Calculated properties

- a-InZnO (In:Zn = 1:5), Zn atom (bonded to 4 O; 2.49 Å from the defect) at interstitial H (charge -1; as a hydroxyl; nearest metals Zn at 2.5 Å, Zn at 2.5 Å, Zn at 2.6 Å, Zn at 2.7 Å and In at 2.9 Å): r²SCAN (remark: such values missed their lab check; a learned potential made the glass; it may ionize in a larger cell; metals trap two of the electrons, and in HSE06 such forms are almost never as stable as charge +1; includes a lasting rearrangement of the glass) quadrupole coupling C_Q of ⁶⁷Zn -20.6 MHz, field-gradient asymmetry η 0.81
- a-GaZnO (Ga:Zn = 1:5), Zn atom (bonded to 4 O; 3.34 Å from the defect) at an O vacancy holding one H (charge +1; as H on metal; the missing O was bonded to 1 Ga and 3 Zn; nearest metals Zn at 1.7 Å, Zn at 2.1 Å, Zn at 2.2 Å, Ga at 3.0 Å and Zn at 3.4 Å): LAK on r2SCAN geometries (remark: such values missed their lab check; a learned potential made the glass; the sign means little, as η is near 1) quadrupole coupling C_Q of ⁶⁷Zn 21.1 MHz
- amorphous Ga-Zn oxide (Ga:Zn = 1:1), Zn atom (bonded to 4 O; 3.24 Å from the defect) at an O vacancy holding one H (charge -1; as H on metal; the missing O was bonded to 2 Ga and 2 Zn; nearest metals Ga at 1.7 Å, Zn at 2.1 Å, Ga at 2.3 Å, Zn at 2.4 Å and Zn at 2.8 Å): HSE06 on r2SCAN geometries (remark: such values missed their lab check; a learned potential made the glass; it may ionize in a larger cell; metals trap two of the electrons; the sign means little, as η is near 1) quadrupole coupling C_Q of ⁶⁷Zn -11.6 MHz
- a-GaZnO (Ga:Zn = 2:1), Zn atom (bonded to 4 O; 3.29 Å from the defect) at interstitial H (charge -1; as H on metal; nearest metals Ga at 1.5 Å, Ga at 3.3 Å, Zn at 3.3 Å, Ga at 3.3 Å and Ga at 3.4 Å): LAK on r2SCAN geometries (remark: such values missed their lab check; a learned potential made the glass; usually not the lowest form at this charge; includes a lasting rearrangement of the glass) quadrupole coupling C_Q of ⁶⁷Zn 28.4 MHz
- a-InZnO (In:Zn = 1:3), Zn atom (bonded to 5 O; 3.75 Å from the defect) at an O vacancy with one H 4.1 Å away (charge -1; as H on metal; the missing O was bonded to 1 In and 3 Zn; the metals nearest to the vacant site are In at 1.4 Å, Zn at 1.8 Å, Zn at 2.1 Å, Zn at 2.7 Å and Zn at 3.3 Å): LAK on r2SCAN geometries (remark: such values missed their lab check; a learned potential made the glass; it may ionize in a larger cell; metals trap two of the electrons, and in HSE06 such forms are almost never as stable as charge +1) quadrupole coupling C_Q of ⁶⁷Zn -12.3 MHz
- a-InZnO (In:Zn = 1:2), Zn atom (bonded to 4 O at 1.95 to 2.07 Å), pristine, quenched model 4: r2SCAN with semicore states (remark: such values missed their lab check; a learned potential made the glass) quadrupole coupling C_Q of ⁶⁷Zn -25.2 MHz
- a-In–Ga–Zn–O with cation ratio In:Ga:Zn = 2:1:2, Zn atom (bonded to 4 O at 1.89 to 2.11 Å), pristine, quenched model 5: LAK on r2SCAN geometries (remark: such values missed their lab check; a learned potential made the glass) quadrupole coupling C_Q of ⁶⁷Zn 25.3 MHz
- amorphous In-Ga-Zn oxide (In:Ga:Zn = 1:3:6), Zn atom (bonded to 4 O; 3.70 Å from the defect) at interstitial H (charge +1; as a hydroxyl; nearest metals Ga at 2.5 Å, Zn at 2.6 Å, In at 3.0 Å, Zn at 3.0 Å and Zn at 3.1 Å): r²SCAN (remark: such values missed their lab check; a learned potential made the glass) quadrupole coupling C_Q of ⁶⁷Zn 16.7 MHz, field-gradient asymmetry η 0.72
- a-In–Ga–Zn–O with cation ratio In:Ga:Zn = 2:1:3, Zn atom (with a share of the trapped electrons; neighbours O at 2.01, 2.05 and 2.17 Å; nearest metal In at 2.77 Å; 4.71 Å from the defect) at interstitial H (charge -1; as a hydroxyl; nearest metals Zn at 2.2 Å, In at 2.4 Å, In at 2.6 Å, Zn at 2.7 Å and Zn at 2.8 Å): LAK on r2SCAN geometries (remark: such values missed their lab check; a learned potential made the glass; it may ionize in a larger cell; metals trap two of the electrons, and in HSE06 such forms are almost never as stable as charge +1) quadrupole coupling C_Q of ⁶⁷Zn 12.7 MHz, field-gradient asymmetry η 0.78
- amorphous In-Ga-Zn oxide (In:Ga:Zn = 1:1:2), Zn atom (bonded to 4 O at 1.90 to 2.07 Å), defect-free, quenched sample 8: LAK on r2SCAN geometries (remark: such values missed their lab check; a learned potential made the glass) quadrupole coupling C_Q of ⁶⁷Zn 24.0 MHz
- a-GaZnO (Ga:Zn = 1:2), Zn atom (bonded to 4 O; 3.33 Å from the defect) at an O vacancy holding one H (charge +1; as H on metal; the missing O was bonded to 4 Zn; nearest metals Zn at 1.7 Å, Zn at 1.9 Å, Zn at 2.1 Å, Zn at 2.4 Å and Zn at 3.4 Å): LAK on r2SCAN geometries (remark: such values missed their lab check; a learned potential made the glass; the sign means little, as η is near 1) quadrupole coupling C_Q of ⁶⁷Zn 15.9 MHz
- a-In–Ga–Zn–O with cation ratio In:Ga:Zn = 2:1:1, Zn atom (bonded to 4 O; 3.56 Å from the defect) at an O vacancy holding one H (charge +1; as H on metal; the missing O was bonded to 1 In and 2 Ga; nearest metals Ga at 1.7 Å, Ga at 2.2 Å, In at 2.3 Å, In at 3.0 Å and Zn at 3.4 Å): r²SCAN (remark: such values missed their lab check; a learned potential made the glass) quadrupole coupling C_Q of ⁶⁷Zn -29.0 MHz, field-gradient asymmetry η 0.34
- amorphous In-Zn oxide (In:Zn = 1:1), Zn atom (bonded to 4 O; 3.31 Å from the defect) at an O vacancy (charge 0; the missing O was bonded to 3 In and 1 Zn; nearest metals Zn at 1.6 Å, In at 2.0 Å, In at 2.0 Å, In at 2.9 Å and In at 3.1 Å): HSE06 on r2SCAN geometries (remark: such values missed their lab check; a learned potential made the glass; the sign means little, as η is near 1) quadrupole coupling C_Q of ⁶⁷Zn -17.0 MHz
- a-GaZnO (Ga:Zn = 5:1), Zn atom (bonded to 4 O at 1.92 to 2.20 Å), pristine, quenched model 4: r2SCAN with semicore states (remark: such values missed their lab check; a learned potential made the glass) quadrupole coupling C_Q of ⁶⁷Zn 46.8 MHz
- amorphous In-Zn oxide (In:Zn = 2:1), Zn atom (bonded to 3 O; to 4 O without the defect; 3.73 Å from the defect) at interstitial H (charge -1; as a hydroxyl; nearest metals In at 2.4 Å, In at 2.7 Å, In at 2.7 Å, In at 2.8 Å and Zn at 2.8 Å): HSE06 on r2SCAN geometries (remark: such values missed their lab check; a learned potential made the glass; the structure isn't a minimum in HSE06; it may ionize in a larger cell; metals trap two of the electrons, and in HSE06 such forms are almost never as stable as charge +1) quadrupole coupling C_Q of ⁶⁷Zn 13.3 MHz
- a-In–Ga–Zn–O with cation ratio In:Ga:Zn = 4:1:1, Zn atom (bonded to 4 O at 1.86 to 2.06 Å), pristine, quenched model 7: r2SCAN with semicore states (remark: such values missed their lab check; a learned potential made the glass) quadrupole coupling C_Q of ⁶⁷Zn -22.6 MHz